Task: estimate the r2SCAN result for an In atom (bonded to 6 O; 3.77 Å from the defect) at an O vacancy holding one H (charge -1; as H on metal; the missing O was bonded to 1 Ga and 2 Zn; nearest metals Ga at 1.8 Å, Zn at 2.0 Å, Zn at 2.7 Å, Ga at 3.0 Å and Ga at 3.3 Å) in a-InGaZnO₄ (cooling rate 3 K/ps) (remark: not checked against measurements; a learned potential made the glass; metals trap two of the electrons, and in HSE06 such forms are almost never as stable as charge +1; includes a lasting rearrangement of the glass; without the cell's charged background, about 0.2 eV higher per unit of positive charge; with the core hole its sign may differ).
Answer: initial-state In 1s binding energy relative to the average for indium in the defect-free film -0.31 eV and initial-state indium 1s core-electron binding energy minus that of the same atom without the defect -0.05 eV